Computed values

When a (010) slab of CdZnO$_{2}$ (Pna2$_{1}$) (13.7 Å thick film) is calculated with GGA-PBEsol, the ionization potential is 5.92 eV.